First-principles data

## Th₂KSb₄Te₂ (I4/mmm, no. 139)
r²SCAN+rVV10 results
share of sunlight that a flat surface absorbs: 51 %
plasmonic quality −ε1/ε2 at 633 nm: 0.00
reflectance at 633 nm: 45 %

## SnCuAcSe₃ (Cmcm, no. 63)
r²SCAN+rVV10 results
static dielectric constant: 33

## Ni₄Ho₃NaB₁₆ (I4̄m2, no. 119)
r²SCAN results
phonon-limited resistivity at 300 K along the best direction in r2SCAN: 27.70 μΩ cm
ratio of the highest to the lowest resistivity by direction in r2SCAN: 9.93
phonon-limited resistivity at 77 K by Ziman's formula in r2SCAN: 2.85 μΩ cm
rise of the phonon-limited resistivity with temperature at 300 K in r2SCAN: 0.498 % per K
Drude lifetime of the electrons at 300 K in r2SCAN: 38.2 fs
plasma energy in r2SCAN: 1.80 eV

## RbCsI₂ (R3̄m, no. 166)
r²SCAN+rVV10 results
net magnetic moment: 0.0 μB/atom

## Ba2OTe (P4/nmm)
r²SCAN+rVV10 results
theoretical Kane energy of the transition across the least direct gap: 0.00 eV

## Ga₂CdTe₂Cl₄ (P2/m, no. 10)
r²SCAN+rVV10 results
volume: 28 Å³/atom

## KBF4 (Cmcm)
r²SCAN+rVV10 results
density: 2.31 g/cm³
energy above competing phases: 33 meV/atom
cohesive energy: 5.05 eV/atom
measured: KBF4 (Pnma): density 2.5 g/cm³ (printed as relative density)

## In₂Mg₂Ba (I4/mmm, no. 139)
r²SCAN results
density: 4.61 g/cm³
energy above competing phases: -22 meV/atom
cohesive energy: 2.47 eV/atom
states at Fermi level: 0.44 per eV per atom

## CuCaH (Cmcm, no. 63)
r²SCAN results
volume: 16 Å³/atom

## AsTeI (P3m1, no. 156)
r²SCAN+D4 results
holes' least distance to the next band, among the states near their edge: 0.59 eV
hole mass in the lightest direction: 0.52 mₑ
hole mass in the heaviest direction: 1.05 mₑ
holes' distance to the next band at their edge: 0.72 eV
mean electron mass within the layers: 0.51 mₑ

## CuNiTi (I4mm, no. 107)
r²SCAN+rVV10 results
formation energy: -0.3 eV/atom

## PbI2 (Pnma)
r²SCAN+rVV10 results
density: 6.61 g/cm³
energy above competing phases: 24 meV/atom
cohesive energy: 2.71 eV/atom
measured: PbI2 (P-3m1): density 6.16 g/cm³ (specific gravity), cohesive energy 140.5 kcal/mol, or 2.031 eV per atom (298 K)

## SnInNa₂ (Pmmm, no. 47)
r²SCAN+rVV10 results
net magnetic moment: 0.0 μB/atom

## Cu₄LaPO (P3̄m1, no. 164)
r²SCAN+rVV10 results
formation energy: -1.1 eV/atom

## KRhAs (P4/nmm)
r²SCAN+rVV10 results
formation energy: -0.6 eV/atom

## ThBa₃B₂₄ (Im3̄m, no. 229)
r²SCAN, for the best-conducting or the mean polarisation results
photon energy at which transitions between bands give an ε2 of 1 for the best-conducting or the mean polarisation: 0.71 eV
energy of the lowest plasmon for the best-conducting or the mean polarisation: 1.33 eV

## In₂PtCa (Cmcm, no. 63)
r²SCAN results
density: 8.51 g/cm³
energy above competing phases: -52 meV/atom
cohesive energy: 3.97 eV/atom
states at Fermi level: 0.40 per eV per atom

## VHgO₃ (P1̄, no. 2)
r²SCAN+D4 results
theoretical least direct gap: 2.40 eV

## SnCuLi (F4̄3m, no. 216)
GGA-PBEsol results
volume: 18 Å³/atom

## BiSbS₃ (P2₁/m, no. 11)
an optimally tuned hybrid (PBE-based, with a spin-orbit correction) results
theoretical excess of the least direct gap over the band gap, by the optimally tuned hybrid: 0.05 eV

## LiBTe₂ (I4̄2d, no. 122)
r²SCAN results
density: 4.81 g/cm³
cohesive energy: 3.35 eV/atom

## rock-salt holmium monobismuthide
PBEsol, quasi-harmonic to first order results
mean linear thermal expansion at 300 K by PBEsol: 11.1 10⁻⁶/K
mean linear thermal expansion from 300 to 1000 K by PBEsol: 11.2 10⁻⁶/K
mean Grüneisen parameter at 300 K by PBEsol: 1.46
thermal pressure coefficient at 300 K by PBEsol: 2.01 MPa/K
measured: linear thermal expansion coefficient 10.5 10⁻⁶/K (300 K)

## CoTe2 (P-3m1)
r²SCAN+rVV10 results
density: 7.74 g/cm³
energy above competing phases: 21 meV/atom
cohesive energy: 3.50 eV/atom
states at Fermi level: 0.45 per eV per atom
measured: CoTe2 (marcasite, Pnnm): density 8 g/cm³ (from X-ray cell), cohesive energy 3.1 eV per atom (atomization enthalpy at 298 K, emf cell)

## cotunnite-type strontium dichloride
r²SCAN+rVV10 results
formation energy: -2.9 eV/atom
measured: SrCl2 (cubic, Fm-3m): formation enthalpy -828.9 kJ/mol (298 K)

## SrGeS₃ (P2₁/c, no. 14), temperature: 300
Boltzmann equation in PET-MAD, on a structure that the potential relaxed and DFT didn't results
mean lattice thermal conductivity at 300 K by the Boltzmann equation in a learned potential: 0.52 W/(m K)
lattice thermal conductivity in its best direction at 300 K by the Boltzmann equation in a learned potential: 0.65 W/(m K)
lattice thermal conductivity in its worst direction at 300 K by the Boltzmann equation in a learned potential: 0.35 W/(m K)
ratio of the best direction's lattice thermal conductivity to the worst's at 300 K by the Boltzmann equation in a learned potential: 1.86
mean lattice thermal conductivity with one isotope of each element at 300 K by the Boltzmann equation in a learned potential: 0.53 W/(m K)
mean width of the phonons, as a share of their frequency, at 300 K by the Boltzmann equation in a learned potential: 6.0 %

## YHI (R3̄m, no. 166)
r²SCAN+rVV10 results
net magnetic moment: 0.0 μB/atom

## K2ZnOS (Ima2)
r²SCAN results
density: 2.96 g/cm³
energy above competing phases: 77 meV/atom
cohesive energy: 3.14 eV/atom

## ZnCa₂Ge₃ (P6₃/mmc, no. 194)
r²SCAN, from the optical spectrum results
plasma energy of the free electrons: 1.56 eV

## B1 zinc(II) oxide
HSE06 with spin-orbit coupling where it matters results
mean electron effective mass: 0.23 m_e
measured: ZnO (P63mc): electron mass 0.28 m_e (density-of-states)

## BiSbO3 (P41)
GGA-PBEsol results
formation energy: -1.3 eV/atom

## Li2SiS3 (Cmc21)
r²SCAN, averaged at 300 K results
mean hole mass: 1.44 mₑ

## Tl₃PO₄ (thallium(I) orthophosphate) (P6₃, no. 173)
HSE results
theoretical band gap: 3.6 eV